HSE06 hybrid DFT predicts that SrSbO2Cl (Cmcm) has a theoretical smallest direct gap of 4.235 eV.